the aqueous conversion of [Co(C2HO4)(H2O)5]²⁺ (octahedral, singlet, ligand bound by 1 carboxyl O, protonated at carboxyl O) to [Co(C2H2O4)(OH)(H2O)3]²⁺ (octahedral, quintet, ligand bound by 2 carboxyl O, protonated at carboxyl O ×2), balanced by liquid water; ligand, in any protonation state: oxalate by r2SCAN-D4/SMD//B3LYP-D4 with no outer waters (remark: not checked against measurements) -> standard Gibbs energy difference (products − reactants) at 25 °C 50.9 kJ/mol
B4C (Cm), interstitial Mn by DD-RSH-CAM (remark: a lower state may be missing; less sure for a partly filled d or f shell; a charge may not be stable; this method missed its lab check) -> charge-state transition level (-1/-2) referenced to the VBM 3.93 eV, charge-state transition level (-1/-2) under the CBM 0.09 eV